{"formula": "monoclinic NiY₆Te₅", "sg": "C2/m, No. 12", "xc": "r²SCAN+rVV10", "avg. Bader vol. (Y) [Å^3]": 17.2, "avg. Bader vol. (Ni) [Å^3]": 33.3, "avg. Bader vol. (Te) [Å^3]": 41.2}
{"formula": "NiPd2S2", "sg": "Ibam", "xc": "r2SCAN", "avg. Bader vol. (Ni) [Å^3]": 9.8, "avg. Bader vol. (Pd) [Å^3]": 15.2, "avg. Bader vol. (S) [Å^3]": 16.1}
{"formula": "Sr2Pt7Al12", "sg": "P-6", "xc": "r2SCAN", "avg. Bader vol. (Sr) [Å^3]": 17.5, "avg. Bader vol. (Pt) [Å^3]": 34.3, "avg. Bader vol. (Al) [Å^3]": 7.3}
{"formula": "monoclinic Np₂KS₄", "sg": "P2/m, No. 10", "xc": "r²SCAN+rVV10", "avg. Bader vol. (K) [Å^3]": 22.2, "avg. Bader vol. (Np) [Å^3]": 20.2, "avg. Bader vol. (S) [Å^3]": 33.7}
{"formula": "hexagonal YbC₆", "sg": "P6₃/mmc, No. 194", "xc": "r2SCAN", "avg. Bader vol. (Yb) [Å^3]": 19.0, "avg. Bader vol. (C) [Å^3]": 8.7}
{"formula": "Co3RuAl4", "sg": "P4/mmm", "xc": "r2SCAN", "avg. Bader vol. (Co) [Å^3]": 17.8, "avg. Bader vol. (Ru) [Å^3]": 21.5, "avg. Bader vol. (Al) [Å^3]": 5.1}
{"formula": "hexagonal Hf₄C₃S", "sg": "P6₃/mmc, No. 194", "xc": "r2SCAN", "avg. Bader vol. (Hf) [Å^3]": 11.7, "avg. Bader vol. (C) [Å^3]": 14.1, "avg. Bader vol. (S) [Å^3]": 20.5}
{"formula": "trigonal PaHgCsCl₆", "sg": "P3̄1c, No. 163", "xc": "r²SCAN+rVV10", "avg. Bader vol. (Cs) [Å^3]": 41.0, "avg. Bader vol. (Hg) [Å^3]": 45.9, "avg. Bader vol. (Pa) [Å^3]": 17.6, "avg. Bader vol. (Cl) [Å^3]": 32.9}